Simulation summary

When ErMoN2 (R-3m, rhombohedral) is calculated with PBEsol (remark: not the ground state), the atomic volume is 11.3 A^3/atom.
When GeSb4Se7 (P-3m1) is calculated with B3PW91 (remark: doubtful), the computed band gap is 0.73 eV.
We ran PBEsol on Lu2Mn2O7 (Fd-3m) (at 4 GPa) and found that its highest spin moment of any atom is 2.767 μ_B.
When CsErS2 (P6_3/mmc, hexagonal) is calculated with HSE06 (remark: not the ground state), the highest spin moment of any atom is 2.858 μ_B.